DFT results

Q: What does r2SCAN+rVV10 give for initially clean NiSi(010) (Pnma setting, b the shortest axis) after adsorption of 28.3 H/nm² (1.13 nm² surface cell) (remark: a rebuilt layer, which a real surface needn't reach; from a provisional projection; the starting surface has a lower form)?
A: The bond-averaged ICOHP before surface treatment for the retained back bonds to nickel of a raised surface silicon atom binding 4 added H is -2.30 eV and the ⟨ICOHP⟩ of intact Si–Ni back bonds after modification (lifted surface Si carrying 4 added H) is -1.72 eV.

Task: estimate the r2SCAN+rVV10 result for initially bare Ni(111), after adsorbing 19.2 S per nm² (0.62 nm² cell) (remark: a rebuilt layer, which a real surface needn't reach; from a provisional projection; its electronic state is in doubt).
Answer: pre-modification mean ICOHP of the Ni-Ni back bonds that survive, at surface Ni that becomes bonded to 1 added S -1.02 eV and average back-bond ICOHP to Ni after surface modification (unbroken bonds, surface Ni with 1 added S) -1.02 eV

Task: estimate the r2SCAN+rVV10 result for initially bare NiAl(110), after adsorbing 8.7 S per nm² (0.92 nm² cell) (remark: a rebuilt layer, which a real surface needn't reach; from a provisional projection).
Answer: average Al-Ni back-bond ICOHP before surface modification (bonds that stay intact, surface Al that receives 1 added S) -1.41 eV and average Al-Ni back-bond ICOHP after surface modification (unbroken bonds, surface Al with 1 added S) -1.33 eV